When the (11-20) surface plane of Al2 N1 P1 [R3m, No. 160] (t_film = 5.2 Å) is calculated with r2SCAN meta-GGA, the electron affinity χ is 4.25 eV.
When the (001) surface of GeSiO4 [P21] (21.1 Å film) is calculated with DFT (PBE), the electron affinity χ is 5.15 eV.
We ran DFT (PBE) on the (11-20) surface of Al2PSb [R3m] (4.1 Å film) and found that its electron affinity χ is 3.66 eV.
We ran DFT (PBE) on the (1 1 0) surface plane of indium(II) telluride (InTe) [C2/m, No. 12] (t_film = 12.4 Å) and found that its electron affinity χ is 4.89 eV.
When the (10-10) surface plane of 2H-Si0.5Ge0.5 (H-terminated 13.5 Å slab) is calculated with DFT (PBEsol), the electron affinity χ is 3.69 eV.
When a sheet of Tl2O [R-3m] (1 layer) is calculated with DFT-LDA, the electron affinity χ is 4.31 eV.
We ran DFT (PBE) on the (1 0 0) surface plane of As2 Ga3 Sb1 [I-4m2, No. 119] (t_film = 10.3 Å) and found that its electron affinity χ is 4.05 eV.
We ran r2SCAN meta-GGA on the (11-20) surface plane of indium gallium magnesium oxide (InGaMgO4) [R3m, No. 160] (t_film = 5.0 Å) and found that its electron affinity χ is 3.91 eV.